## monoclinic YMg14Ti (space group Pm)
r²SCAN results
bulk modulus: 41 GPa

## tetragonal LaAu2InSi (space group P4/nmm)
r²SCAN results
bulk modulus: 100 GPa

## tetragonal Sr2Pt4Zn3Ge (space group P-4m2)
r²SCAN results
bulk modulus: 103 GPa

## orthorhombic Bi2TiO5 (space group Cmc21)
r²SCAN results
bulk modulus: 40 GPa

## orthorhombic KTeF5 (space group Pbcm)
r²SCAN results
bulk modulus: 16 GPa

## hexagonal Ti6Sn2S (space group P-62m)
r²SCAN results
bulk modulus: 129 GPa

## AgInCr4S8 thiospinel
r²SCAN results
bulk modulus: 88 GPa

## rhombohedral Zr5C4N (space group R-3m)
r²SCAN results
bulk modulus: 235 GPa

## Sr2BN2Cl (space group Pnma)
r²SCAN results
bulk modulus: 57 GPa

## tetragonal Ca2Ni3PtAs4 (space group P-4m2)
r²SCAN results
bulk modulus: 113 GPa

## rhombohedral Ba2CaGa2 (space group R-3m)
r²SCAN results
bulk modulus: 22 GPa

## NiAl2O4 (space group P4122)
r2SCAN+U results
bulk modulus: 228 GPa

## tetragonal Ag3BiO3 (space group I41)
r²SCAN results
bulk modulus: 63 GPa

## LaPd3Zn2 (space group P6/mmm)
r²SCAN results
bulk modulus: 122 GPa

## TiNiP (space group Pnma)
r²SCAN results
bulk modulus: 205 GPa

## SrCrCuAs2 (space group I-4m2)
r²SCAN results
bulk modulus: 62 GPa

## monoclinic C7H3CdNO4 (space group P21/c)
r2SCAN+rVV10 results
bulk modulus: 27 GPa

## ferroelectric KH2PO4
r²SCAN results
bulk modulus: 29 GPa
measured: KH2PO4 (tetragonal, I-42d): bulk modulus 27 GPa (298 K, Reuss value from single-crystal elastic constants)

## triclinic K3NpMo2O10 (space group P-1)
r²SCAN results
bulk modulus: 30 GPa

## orthorhombic K2NaGaO3 (space group Cmme)
r²SCAN results
bulk modulus: 63 GPa

## monoclinic Ca3Y2TaN6 (space group C2/m)
r²SCAN results
bulk modulus: 149 GPa

## tetragonal Sc5Ir4Au (space group P4/mmm)
r²SCAN results
bulk modulus: 161 GPa

## monoclinic Cr5Te6Se2 (space group C2/m)
r²SCAN results
bulk modulus: 43 GPa

## Hf2InGa (space group P4/mmm)
r²SCAN results
bulk modulus: 113 GPa

## tetragonal Y2Ni3RhAs4 (space group P-4m2)
r²SCAN results
bulk modulus: 138 GPa

## monoclinic Bi2CoPdO6 (space group P21/c)
r2SCAN+U results
bulk modulus: 105 GPa

## orthorhombic LaNiAu2 (space group Cmcm)
r²SCAN results
bulk modulus: 111 GPa

## monoclinic Ca3Au4In2 (space group C2/m)
r²SCAN results
bulk modulus: 59 GPa

## tetragonal CrAu4 (space group I4/m)
r²SCAN results
bulk modulus: 144 GPa

## V6Mo3Cr (space group P21/m)
r²SCAN results
bulk modulus: 165 GPa

## monoclinic ScHfTe4 (space group P2/m)
r2SCAN+rVV10 results
bulk modulus: 30 GPa

## monoclinic Al2O3 (space group P21/m)
r²SCAN results
bulk modulus: 124 GPa
measured: Al2O3 (corundum, R-3c): bulk modulus 254 GPa (adiabatic)